cubic boron arsenide, point defect Te_As / DFT (r2SCAN) / net atomic charge of Te from Bader analysis, defect charge state +1: 0.01 e